First-principles data

tBuCOOH adsorbed on Ru(0001), with a full layer of H in fcc hollows, non-dissociative adsorption, θ = 0.99 nm⁻² / r2SCAN+rVV10 / shortest nonbonded distance from adsorbate O to surface Ru 3.27 Å